Calculated properties

At the LAK on r2SCAN geometries level, an O atom (bonded to 1 Ga and 2 Zn; 2.86 Å from the defect) at interstitial H (charge +1; as a hydroxyl; nearest metals Ga at 2.3 Å, Zn at 2.6 Å, Zn at 2.8 Å, Ga at 3.3 Å and In at 3.5 Å) in amorphous InGaZnO4 of low density (5.24 g/cm³) (remark: such values missed their lab check; a learned potential made the glass) shows a quadrupole coupling C_Q of ¹⁷O of 5.16 MHz.